First-principles data

HSE06+D3 gives Sc15In16ZrS48 in P1 a ρ of 3.85 g/cm³ and an energy above the convex hull of competing phases of 61 meV per atom.

the study of a defect in HSE06 (with r²SCAN's lattice and size correction) predicts that a Ti-for-Al substitution (TiAl) in Al3LaO6 in C2/c has a donor level below the CBM (HSE06) of 1.77 eV, a HSE06 defect acceptor level above the VBM of 5.48 eV and a deepest defect transition level measured from the nearer of the VBM and CBM (HSE06) of 1.77 eV.

r2SCAN gives InAl3As4 in P-43m (remark: no self-trapped carrier was found) a self-trapping energy for holes of 0.00 eV.

r2SCAN gives the (211) surface of cubic SrZrO3 in Pm-3m a surface energy σ of 1.40 J m⁻².

r2SCAN gives Pd2LaO4 in I4_1/a (spin-restricted) an E_f of -1.76 eV atom⁻¹.

r2SCAN gives W2Nb3Ta8 (011) in P-1 a surface energy σ of 2.77 J m⁻².

r2SCAN gives rock-salt zirconium nitride an E_f of -1.94 eV atom⁻¹. When it is measured, the formation enthalpy is -87 kcal/mol, or -1.89 eV/atom (298 K).

r2SCAN predicts that PtSe (101) in P4_2/mmc has an adsorption energy of the undissociated CO2 molecule with the r²SCAN meta-GGA of -0.28 eV.

RPBE gives Sn5S6 (110) in C2/m (remark: relaxed again to an a axis 12% longer than its try's) an E_ads(H) from RPBE of 0.39 eV, a ΔE_OH* (RPBE) of 0.94 eV and a H adsorption energy minus OH adsorption energy (RPBE) of -0.55 eV.

r²SCAN+rVV10 gives BiNdSr2O6 in P2_1/c a crystal elongation from the Wulff construction of 1.01, a degree of flatness of the equilibrium particle shape of 1.07, a fraction of the Wulff shape covered by the predominant {hkl} family of 28 %, a weighted surface energy of the Wulff shape of 1.23 J m⁻², a formation energy E_f of 5 nm NPs of -2.497 eV atom⁻¹ and a Wadell sphericity of the Wulff polyhedron of 0.94.

HSE06 gives Ba3CaCr4P8O32 in C2 (remark: the magnetic order is undecided) a net magnetization of 0.17 μ_B/atom.

HSE06 gives Be7ZnCd24O32 in Cm a computed electronic band gap Eg with SOC included of 1.77 eV, a ρ of 6.47 g/cm³ and an energy above the convex hull of competing phases of 72 meV per atom.

r²SCAN+rVV10 predicts that an interstitial Fe atom (Fe_{i}) in ordered CdSe0.25S0.75 in Pmn2_1 (remark: may include the filling of a band) has a Fe–host binding energy for a single guest atom of -2.87 eV.

r²SCAN+rVV10 predicts that CuSr2O2Cl in R-3m has a bulk modulus K of 58 GPa.

r2SCAN gives PdNbGe in Pnma an E_f of -0.52 eV atom⁻¹.

r²SCAN+rVV10 gives the (221) surface of L12 Pt3Cu in Pm-3m a surface energy σ of 2.26 J m⁻².